First-principles data

* Sn2SiGeO8 (Immm): DFT (r2SCAN) formation energy -2.0 eV/atom
* SnGe2Si11C2 (Cm): DFT (PBEsol) formation energy 0.3 eV/atom
* In2AlAs3 (I-4m2, tetragonal): SevenNet-l3i5 (machine-learned potential) formation energy -0.3 eV/atom
* L12 LaSn3 (Pm-3m): WC (remark: doubtful: it includes the strain energy of another functional's geometry) formation energy -0.6 eV/atom; vs expt.: formation enthalpy = -60.6 kcal/mol (AuCu3 type)
* ScTaS6 (Pm, monoclinic): rev-vdW-DF2 formation energy -1.1 eV/atom
* Ti2ZnSi (Pmmm): DFT (PBEsol) formation energy -0.5 eV/atom
* In2Ga3AsN4 (P1, triclinic): DFT (PBEsol) formation energy -0.2 eV/atom
* LaSi2NbO8 (I-4m2, tetragonal): DFT (r2SCAN) formation energy -3.1 eV/atom
* KIn2Ga (F-43m): TPSS formation energy 0.1 eV/atom
* NaFeAs (P4/nmm, tetragonal): PET-OMat-S (machine-learned potential) formation energy -0.3 eV/atom
* Na5Cl3Br2 (C2/m): BLYP (remark: doubtful: it includes the strain energy of another functional's geometry) formation energy -1.9 eV/atom
* PdNiGeSi (P2_1, monoclinic): PET-OMat-S (machine-learned potential) formation energy -0.3 eV/atom